Simulation summary

Au4Ag2Cd3 (No. 12) (-2.4% biaxial strain in the (010) plane) was studied in HSE12s, where its theoretical band gap equals 0.0 eV.

Within DFT (r2SCAN), CaMg2S3 (No. 12) is found to have a hole eff. mass (directional harmonic avg.) of 0.554 m_0, a G_Hill of 48.17 GPa, a Hill-averaged Young's modulus of 118.1 GPa, a VRH Poisson's ratio of 0.226 and a longitudinal sound velocity vl (polycrystalline) of 7.189 km/s.

Within DFT-PBEsol, Fe7Ru3PdNi3 (No. 99) (remark: doubtful) is found to have a magnetization M of 1.0 μB per atom.

Within rVV10, LaCoGe (No. 129) (-0.75% biaxial strain in the (001) plane) is found to have an average in-plane stress (σxx + σyy)/2 (tensile > 0) of -0.960 GPa.

Within DFT-PBEsol, ScTiCu4 (No. 123) is found to have a magnetization M of 0.1 μB per atom.

NpAlGa (No. 156) was studied in DFT-PBEsol, where its E_f equals 0.0 eV per atom.

Within DFT-PBEsol, SnGe4SiN8 (I-4) is found to have a lowest zone-center optical phonon frequency (negative if imaginary) of 111.7 cm⁻¹, an average ε∞ of 5.823 and a polarization-averaged long-wavelength refractive index of 2.413.

Within DFT (LDA), C10H10Br2N2 (No. 2) is found to have a hole eff. mass (directional harmonic avg.) of 3.852 m_0.

Within PET-OMat-S (machine-learned potential), Pt3Ir2Co5 (No. 156) (+1.5% biaxial strain in the (0001) plane) is found to have a V/N of 14 A^3/atom.

WTaMoNi5 (No. 8) was studied in hybrid DFT (HSE06), where its E_f equals 0.1 eV per atom.

Within DFT (r2SCAN), V3WC4 (No. 123) is found to have a B0 of 334 GPa.

HfZr3P4 (No. 164) (P-3m1 order with 5% unlike pairs) was studied in vdW-DF-C09 (remark: doubtful: it includes the strain energy of another functional's geometry), where its relative energy vs. P3m1 ordering equals 1.246 meV atom⁻¹.